Computed values

With r2SCAN+rVV10, we obtain for the reaction H2O(g) → O(surface) + H2(g) on TiN (100) surface, bare before adsorption, with 8.4 × 10¹⁴ O atoms/cm² adsorbed (A = 0.71 nm² per surface cell) (remark: not checked against measurements; a rebuilt layer, which a real surface needn't reach; the slab may be too thin) a mean ΔE$_{rxn}$ from zero up to this coverage of -0.97 eV.
Calculations on Pt13In9 (space group C2/m) (r2SCAN structure, axes b < c < a) with HSE06 + Boltzmann transport with a constant mean free path (remark: not checked against measurements) yield a three-axis average of the transverse orbital MR at a field-mean free path product of 100 T nm of 3.8 %, a three-axis average of the transverse orbital MR at a field-mean free path product of 1000 T nm of 82 %, a longitudinal orbital magnetoresistance Δρ/ρ at Bℓ = 100 T nm, averaged over three axes of 2.0 % and a longitudinal orbital magnetoresistance Δρ/ρ at Bℓ = 1000 T nm, averaged over three axes of 28 %.
With r2SCAN+rVV10, we obtain for B1 MgO with 1 substitutional Be on the Mg sublattice per 16-formula-unit supercell ((001) epilayer with 0% biaxial strain, sp. gr. R3m) (remark: not checked against measurements) an effective coordination number (ECN) of beryllium of 3, a largest Be displacement magnitude u$_{max}$ from ideal positions of 0.58 Å and a largest O displacement magnitude u$_{max}$ from ideal positions of 0.15 Å.
With DFT-r2SCAN, we obtain for O_i in a TiN(001)/a-Al$_2$O$_3$/TiN(001) stack with 5.2 extra O atoms/nm² (distance to the outermost electrode plane 2.1 Å, interface 2, sheet density 8.6×10¹³ cm⁻²) (remark: one site in one model; the defect moves or rebonds away from this site; includes another atom's leaving its site) a ΔN$_{Bader}$ of the electrode due to the defect (positive for electrons gained) of -1.49, a nearest-neighbour distance of the O atom (O–Al) of 1.87 Å and a Bader partial charge of O of -1.40 e.
With ωB97X-D3(BJ), we obtain for gaseous LuCl3⁺ (doublet, cation of: lutetium trichloride) a ZPE correction of 0.084 eV.
Calculations on H transfer from CH$_3$OH* to Me-amd* to form HMe-amd* and CH$_3$O* on Ir(111) (HMe-amd: N,N'-dimethylacetamidine, Me-amd: N,N'-dimethylacetamidinate) with harmonic transition-state theory on RPBE//rev-vdW-DF2 yield a log10 of the forward rate constant in site⁻¹ s⁻¹ at 200 °C and unit coverages of 2.5, a log10 of the forward rate constant in site⁻¹ s⁻¹ at 300 °C and unit coverages of 4.1 and a log10 of the forward rate constant in site⁻¹ s⁻¹ at 400 °C and unit coverages of 5.2.
With r2SCAN+rVV10, we obtain for the reaction O-H* + Hf(NMe2)4 → O-Hf(NMe2)3* + HNMe2 (Hf(NMe2)4 = tetrakis(dimethylamido)hafnium) at a full inhibitor layer of acetylacetone (enol) (bound by Hacac + OH* → C5H7O2* + H2O; 3.3 per nm²) on amorphous HfO2 with 6.7 OH per nm² (1.19 nm² cell) (remark: not checked against measurements; a surface atom is drawn up, over an unknown barrier; one patch of a glass that a learned potential made) a reaction energy with the products still adsorbed, referenced to the separated reactants of 0.39 eV and a reaction energy between isolated reactants and isolated products of 0.60 eV.
With r2SCAN + SOC + Boltzmann transport with a constant mean free path, we obtain for LaPdTl (space group P$\bar{6}$2m) (structure optimized with r2SCAN) (remark: the same calculation in r2SCAN missed its lab check; so anisotropic that a polycrystal's value can lie far from the mean) a normal Hall coefficient at 295 K (low field along a, negative for n-type conduction) of 0.889 ×10⁻¹⁰ m³/C, an initial slope dρ_H/dB of the ordinary Hall resistivity at 295 K for B ∥ c (negative if electron-like) of 14.6 ×10⁻¹⁰ m³/C and an ordinary Hall effect (OHE) coefficient averaged over orientations at 295 K (weak field, negative for electrons) of 5.47 ×10⁻¹⁰ m³/C.